Calculated properties

r²SCAN+rVV10 run on bare C54-TiSi2(001), surface Ti atom (bonded to 8 Si, and to Cl and W of the adsorbate; level with the adsorbate-free surface's top heavy atom; one of 2 alike) beside reacted WCl5 (split into Cl4W (on Si and Ti) and Cl (on Ti)), coverage 0.64 per nm² (remark: the thin slab distorts; the surface is metastable, as it has a lower form; other products may be lower) finished: shortest bond length Ti-Si = 2.58 Å, longest bond length Ti-Si = 2.86 Å, bond length Ti-Cl (to the adsorbate) = 2.42 Å, bond length Ti-W (to the adsorbate) = 3.05 Å